Calculated properties

| Crystal | Space group | Method | Result |
|---|---|---|---|
| Tl₄Ge₈S₃ | R-3m | AMSET (on HSE06's bands) | mobility of electrons in the photodiode 523.8 cm²/(V s); mobility of holes in the photodiode 33.3 cm²/(V s) |
| Li₃LaTi₂Nb₂O₁₂ | R3 | HSE06, of the electrons alone, at long wavelengths | refractive index 2.247; birefringence 0.038 |